BeGe2P2 (I-4m2) was studied in r2SCAN+rVV10, where its density equals 3.91 g/cm³, its energy above competing phases equals 36 meV/atom and its cohesive energy equals 4.06 eV/atom.
triclinic Fe₅B₁₂N₁₂Se₅ (P1̄) was studied in r²SCAN, where its density equals 3.54 g/cm³, its energy above competing phases equals 28 meV/atom and its cohesive energy equals 6.00 eV/atom.
Within r2SCAN+rVV10, SrAg2F4 (I4/mcm) is found to have a density of 5.65 g/cm³ and a cohesive energy of 4.11 eV/atom.
Ca2CoFe2N3 (C2/c) was studied in r²SCAN, where its density equals 4.47 g/cm³, its energy above competing phases equals 29 meV/atom and its cohesive energy equals 4.71 eV/atom.
Within r²SCAN, rhombohedral Cs₄CI₃ (R3̄m) is found to have a density of 3.95 g/cm³, an energy above competing phases of 83 meV/atom and a cohesive energy of 3.03 eV/atom.
Within r²SCAN, monoclinic V₈GaC₄ (C2/m) is found to have a density of 6.03 g/cm³, an energy above competing phases of 41 meV/atom, a cohesive energy of 5.97 eV/atom and a states at Fermi level of 0.69 per eV per atom.
Within r²SCAN, trigonal ordered In₀.₅Ga₁.₅O₃ (P3̄m1) is found to have a density of 6.43 g/cm³, an energy above competing phases of 61 meV/atom and a cohesive energy of 4.76 eV/atom.
Within r2SCAN+U, monoclinic KFe₅Ti₅F₃₆ (P2/m) is found to have a density of 2.88 g/cm³ and an energy above competing phases of 24 meV/atom.
Within r²SCAN, orthorhombic Nb₄In₅Sn₃ (Amm2) is found to have a density of 7.39 g/cm³, a cohesive energy of 4.01 eV/atom and a states at Fermi level of 0.266 per eV per atom.
monoclinic gallium ferrite (FeGaO₃) (Cm) was studied in r2SCAN+U, where its density equals 5.31 g/cm³ and its energy above competing phases equals 24 meV/atom. Experimentally, FeGaO3 (Pna21) has a density of 5330 kg/m³.
Within r²SCAN, cubic ZnTi₂Te₄ (Fd3̄m) is found to have a density of 5.73 g/cm³, an energy above competing phases of 34 meV/atom, a cohesive energy of 3.59 eV/atom and a states at Fermi level of 0.29 per eV per atom.
Within r²SCAN, monoclinic gallium oxide (ISPIN = 1) is found to have a density of 5.93 g/cm³ and a cohesive energy of 4.93 eV/atom. Experimentally, Ga2O3 (β, C2/m) has a density of 5.88 g/cm³ (X-ray density). Experimentally, Ga2O3 (β, monoclinic, C2/m) has a cohesive energy of 4.9031 eV per atom (0 K).